First-principles data

tetragonal Al3Hf (I4/mmm), free-standing 0.44 nm diameter [001] nanowire, tI8 D0₂₂ lattice, 8 atoms per period, as Al6Hf2, at 300 K, current parallel to the wire; RPBE on rescaled r2SCAN geometries (remark: not checked against measurements; partly reconstructed from the ideal cut); conductance in the ballistic limit: 1.03 G₀; Sharvin conductance per unit area: 0.505 ×10¹⁵ S/m²; ballistic conductance per unit area relative to bulk: 1.09; ratio of electrical conductivity to that of the bulk for a common constant relaxation time: 0.857; G↑/(G↑ + G↓) in the ballistic limit (↑ = majority spin): 49 %
tetragonal tantalum monoarsenide (TaAs) (I41md), free-standing 1.24 nm diameter [100] nanowire, 24 atoms/cell, cell formula Ta12As12, 300 K, I ∥ wire axis; DFT (r2SCAN) (remark: not checked against measurements; partly reconstructed from the ideal cut; magnetic here, unlike the bulk, perhaps spuriously; another spin state competes; another spin state is nearly tied, and may conduct very differently); G_ball (ΔEF = -0.1 eV): 3.11 G₀; G_ball (ΔEF = +0.2 eV): 3.26 G₀
orthorhombic Cu3Al (Pmmn), free-standing 0.63 nm diameter [100] nanowire, a shorter than b, 11 atoms per repeat, as Al3Cu8, 300 K, current along the wire; PBEsol on rescaled r2SCAN geometries (remark: not checked against measurements); conductance in the ballistic limit: 4.68 G₀; Sharvin conductance per unit area: 1.15 ×10¹⁵ S/m²; ballistic conductance per unit area relative to bulk: 1.09; ratio of electrical conductivity to that of the bulk for a common constant relaxation time: 1.02
hexagonal Al3Ir (P63/mmc), free-standing 0.92 nm diameter [10-10] nanowire, 32 atoms/cell, cell formula Al24Ir8, 300 K, I ∥ wire axis; PBEsol + non-self-consistent spin-orbit coupling on rescaled r2SCAN geometries (remark: not checked against measurements; partly reconstructed from the ideal cut); conductance in the ballistic limit: 3.05 G₀; Sharvin conductance per unit area: 0.358 ×10¹⁵ S/m²; ballistic conductance per unit area relative to bulk: 1.37; ratio of electrical conductivity to that of the bulk for a common constant relaxation time: 0.632
orthorhombic zirconium disilicide (ZrSi2) (Cmcm), free-standing 0.59 nm diameter [100] nanowire, 6 atoms/cell, cell formula Zr2Si4, 300 K, I ∥ wire axis; PBEsol on rescaled r2SCAN geometries (remark: not checked against measurements); conductance in the ballistic limit: 3.28 G₀; Sharvin conductance per unit area: 0.948 ×10¹⁵ S/m²; ballistic conductance per unit area relative to bulk: 2.79; ratio of electrical conductivity to that of the bulk for a common constant relaxation time: 1.63; G↑/(G↑ + G↓) in the ballistic limit (↑ = majority spin): 43 %
OsAl (Pm-3m), free-standing 0.83 nm diameter [100] nanowire, 12 atoms per repeat, as Al6Os6, 300 K, current along the wire; DFT (r2SCAN) (remark: not checked against measurements; magnetic here, unlike the bulk, perhaps spuriously; functionals differ widely on its moments; its moments gain little, and may vanish with more k-points); conductance in the ballistic limit: 7.96 G₀; Sharvin conductance per unit area: 1.14 ×10¹⁵ S/m²; ballistic conductance per unit area relative to bulk: 0.909; ratio of electrical conductivity to that of the bulk for a common constant relaxation time: 0.565; G↑/(G↑ + G↓) in the ballistic limit (↑ = majority spin): 54 %
tetragonal Ru2Al3 (I4/mmm), free-standing 0.63 nm diameter [100] nanowire, 7 atoms/cell, cell formula Al4Ru3, 300 K, I ∥ wire axis; DFT (r2SCAN) (remark: not checked against measurements; magnetic here, unlike the bulk, perhaps spuriously; its moments gain little, and may vanish with more k-points); conductance in the ballistic limit: 3.68 G₀; Sharvin conductance per unit area: 0.928 ×10¹⁵ S/m²; ballistic conductance per unit area relative to bulk: 1.90; ratio of electrical conductivity to that of the bulk for a common constant relaxation time: 1.11; G↑/(G↑ + G↓) in the ballistic limit (↑ = majority spin): 43 %
orthorhombic palladium monosilicide (PdSi) (Pnma), free-standing 0.57 nm diameter [010] nanowire, 6 atoms/cell, cell formula Pd3Si3, 300 K, I ∥ wire axis; DFT (r2SCAN) (remark: not checked against measurements); G_ball (ΔEF = -0.2 eV): 2.42 G₀; G_ball (ΔEF = -0.1 eV): 1.89 G₀; G_ball (ΔEF = +0.1 eV): 2.61 G₀; G_ball (ΔEF = +0.2 eV): 3.03 G₀